Calculated properties

Compound, Case, Functional, Remark, Result
antipolar orthorhombic (Pbca) Hf0.5Zr0.5O2 with Se on 1.56% of the anion sites, "stress-free, one quasi-random Hf16Zr16O63Se cell", r2SCAN+rVV10, not checked against measurements, energy above the polar orthorhombic phase (Pca2_1) -17.6 meV per formula unit
bare Mo(110), "gain peak (mostly the umbrella of CH3 bonded to Mo and Si) in the infrared difference spectrum (after less before, reacting groups only, field normal to the surface, 20 cm-1 line width) of the step SiHMe3 → SiMe3* + H*, 1.1 nm² cell", r2SCAN+rVV10, such values missed their lab check in r2SCAN+rVV10; the product may have lower forms, harmonic vibrational wavenumber ν̃ 1343 cm⁻¹